We ran G0W0@r2SCAN, plus r2SCAN's shift by spin-orbit coupling on Ga4S7Sn in Pc (r2SCAN-optimized structure) and found that its computed smallest direct gap is 3.94 eV. In experiments on Ga4S7Sn (Pc), the band gap is 3.1 eV (monoclinic).
When VMoO5 in P4/n (on the r2SCAN+U+rVV10 structure) is calculated with PBEsol-1/2, the computed smallest direct gap is 0.87 eV. Measurements on it find an optical gap of 0.9 eV (direct allowed plot, lower of two edges, photoacoustic spectroscopy).
When bixbyite dysprosium(III) oxide is calculated with r2SCAN meta-GGA (remark: 4f levels left out), the computed smallest direct gap is 4.55 eV. When it is measured, the band gap is 5.0 eV.
When neodymium orthovanadate in I41/amd is calculated with B3LYP (remark: 4f levels left out), the computed smallest direct gap is 4.81 eV. Experiment gives it an optical gap of 3.72 eV (zircon, single crystal, 298 K, direct, optical absorption).